Calculated properties

KLaF4 (space group P4/mmm, #123) was studied in DFT-r2SCAN, where its ρ_calc equals 4.11 g/cm3, its energy above the lowest-energy combination of other phases equals 19 meV atom⁻¹ and its energy of cohesion equals 5.39 eV/atom. Within r2SCAN+rVV10, CaAgSb (space group Pnma, #62) is found to have a ρ_calc of 6.08 g/cm3, an energy above the lowest-energy combination of other phases of 8 meV atom⁻¹ and an energy of cohesion of 3.52 eV/atom. AcBO3 (space group R3m, #160) was studied in DFT-r2SCAN, where its ρ_calc equals 7.16 g/cm3 and its energy of cohesion equals 6.95 eV/atom. Within r2SCAN+rVV10, LuAgSe2 (space group P-3m1, #164) is found to have a ρ_calc of 7.97 g/cm3, an energy above the lowest-energy combination of other phases of 4 meV atom⁻¹ and an energy of cohesion of 4.62 eV/atom. In experiments on LuAgSe2 (orthorhombic, AgErSe2 type, P212121), the density is 7.64 g/cm³ (X-ray density). Zr2InH2 (space group I4/mmm, #139) was studied in DFT-r2SCAN, where its ρ_calc equals 7.00 g/cm3, its energy above the lowest-energy combination of other phases equals 35 meV atom⁻¹, its energy of cohesion equals 4.20 eV/atom and its DOS(EF) equals 0.53 per eV per atom. Ra2Pd2Cd (space group Immm, #71) was studied in DFT-r2SCAN, where its ρ_calc equals 8.59 g/cm3, its energy above the lowest-energy combination of other phases equals 33 meV atom⁻¹, its energy of cohesion equals 2.88 eV/atom and its DOS(EF) equals 0.66 per eV per atom. BiCdO2I (space group Cmc2_1, #36) was studied in vdW-DF3-opt2, where its ρ_calc equals 6.98 g/cm3 and its energy above the lowest-energy combination of other phases equals 20 meV atom⁻¹. Within DFT-PBEsol, Ba6AuInN2 (space group Cm, #8) is found to have a ρ_calc of 5.88 g/cm3 and a DOS(EF) of 0.73 per eV per atom. Within DFT-r2SCAN, AlNbV2O9 (space group C2/m, #12) is found to have a ρ_calc of 3.95 g/cm3 and an energy of cohesion of 6.16 eV/atom. PbI2 (space group Pca21) was studied in r2SCAN+rVV10, where its ρ_calc equals 6.35 g/cm3 and its energy of cohesion equals 2.70 eV/atom. In the lab, PbI2 (2H, P-3m1) shows a density of 6.16 g/cm³. In the lab, PbI2 (P-3m1) shows a cohesive energy of 2.02 eV per atom (heats of formation). ThIrP (space group P6_3/mmc, #194) was studied in DFT-r2SCAN, where its ρ_calc equals 12.62 g/cm3, its energy of cohesion equals 6.87 eV/atom and its DOS(EF) equals 0.437 per eV per atom. ThB2C2 (space group I4/mcm, #140) was studied in DFT-r2SCAN, where its ρ_calc equals 8.27 g/cm3, its energy above the lowest-energy combination of other phases equals 30 meV atom⁻¹, its energy of cohesion equals 7.15 eV/atom and its DOS(EF) equals 0.24 per eV per atom. Within r2SCAN+rVV10, CaLa2GeCl4 (space group R-3m, #166) is found to have a ρ_calc of 4.06 g/cm3, an energy above the lowest-energy combination of other phases of 19 meV atom⁻¹ and an energy of cohesion of 4.79 eV/atom. Se6Br2 (space group C2, #5) was studied in r2SCAN+rVV10, where its ρ_calc equals 4.61 g/cm3, its energy above the lowest-energy combination of other phases equals 36 meV atom⁻¹ and its energy of cohesion equals 2.41 eV/atom. Within DFT-r2SCAN, K2SbO2(PO4) (space group Cmcm, #63) is found to have a ρ_calc of 3.44 g/cm3 and an energy of cohesion of 4.61 eV/atom. Measurements on K2SbO2(PO4) (orthorhombic, Pnma) find a density of 3.53 g/cm³ (X-ray density from cell). LiMgAs (space group P4/nmm) was studied in DFT-r2SCAN, where its ρ_calc equals 2.89 g/cm3, its energy above the lowest-energy combination of other phases equals 131 meV atom⁻¹ and its energy of cohesion equals 2.82 eV/atom. Ca3O2Te (space group P-3m1, #164) was studied in DFT-r2SCAN, where its ρ_calc equals 4.10 g/cm3, its energy above the lowest-energy combination of other phases equals 332 meV atom⁻¹ and its energy of cohesion equals 4.82 eV/atom. Within DFT-r2SCAN, BaSrBi2 (space group Pmma) is found to have a ρ_calc of 6.23 g/cm3, an energy above the lowest-energy combination of other phases of 32 meV atom⁻¹, an energy of cohesion of 3.13 eV/atom and a DOS(EF) of 0.30 per eV per atom. YOBr2 (space group C2/m, #12) was studied in r2SCAN+rVV10, where its ρ_calc equals 4.71 g/cm3, its energy above the lowest-energy combination of other phases equals 26 meV atom⁻¹ and its energy of cohesion equals 4.96 eV/atom. Within r2SCAN+rVV10, RaHI (space group P4/nmm, #129) is found to have a ρ_calc of 6.36 g/cm3, an energy above the lowest-energy combination of other phases of -52 meV atom⁻¹ and an energy of cohesion of 3.22 eV/atom. Within r2SCAN+rVV10, Hg4ZrCl5 (space group Amm2) is found to have a ρ_calc of 6.01 g/cm3, an energy above the lowest-energy combination of other phases of 55 meV atom⁻¹, an energy of cohesion of 2.72 eV/atom and a DOS(EF) of 0.08 per eV per atom. SmTaO4 (space group P2/c, #13) was studied in DFT-r2SCAN, where its ρ_calc equals 8.50 g/cm3 and its energy above the lowest-energy combination of other phases equals -67 meV atom⁻¹. Measurements on SmTaO4 (C2/c) find a density of 8.55 g/cm³ (X-ray diffraction). Within rev-vdW-DF2, Pb2HgO2F2 (space group C2/m, #12) is found to have a ρ_calc of 8.27 g/cm3. Within r2SCAN+rVV10, Cs3K2ThP3 (space group C2/m, #12) is found to have a ρ_calc of 3.66 g/cm3, an energy above the lowest-energy combination of other phases of 69 meV atom⁻¹ and an energy of cohesion of 2.99 eV/atom. LuSF (space group R-3m) was studied in DFT-r2SCAN, where its ρ_calc equals 6.84 g/cm3, its energy above the lowest-energy combination of other phases equals 14 meV atom⁻¹ and its energy of cohesion equals 5.95 eV/atom. As measured, LuSF (hexagonal β, P63/mmc) has a density of 6.73 g/cm³ (X-ray density). Within DFT-r2SCAN, MgHf2OsIr2 (space group P4/mmm, #123) is found to have a ρ_calc of 16.07 g/cm3, an energy of cohesion of 6.97 eV/atom and a DOS(EF) of 0.161 per eV per atom. Within DFT-r2SCAN, CsK3Au3 (space group P6_3/m, #176) is found to have a ρ_calc of 5.00 g/cm3, an energy above the lowest-energy combination of other phases of 38 meV atom⁻¹, an energy of cohesion of 2.21 eV/atom and a DOS(EF) of 0.28 per eV per atom. Within DFT-r2SCAN, Ti3CN2 (space group P6_3/mmc, #194) is found to have a ρ_calc of 5.16 g/cm3, an energy above the lowest-energy combination of other phases of 129 meV atom⁻¹, an energy of cohesion of 6.74 eV/atom and a DOS(EF) of 0.32 per eV per atom. SrLaGaO4 (space group I4mm) was studied in DFT-r2SCAN, where its ρ_calc equals 6.42 g/cm3, its energy above the lowest-energy combination of other phases equals -5 meV atom⁻¹ and its energy of cohesion equals 5.84 eV/atom. Experiment gives SrLaGaO4 (K2NiF4 type, I4/mmm) a density of 6.388 g/cm³. FrUTaO6 (space group P2_1/m, #11) was studied in DFT-PBEsol, where its ρ_calc equals 7.82 g/cm3. Within DFT-r2SCAN, K22Si10O21 (space group P1, #1) is found to have a ρ_calc of 2.29 g/cm3, an energy above the lowest-energy combination of other phases of 45 meV atom⁻¹ and an energy of cohesion of 4.35 eV/atom. KNaCu5P3 (space group R3m, #160) was studied in r2SCAN+rVV10, where its ρ_calc equals 4.62 g/cm3, its energy above the lowest-energy combination of other phases equals 51 meV atom⁻¹, its energy of cohesion equals 3.59 eV/atom and its DOS(EF) equals 0.38 per eV per atom.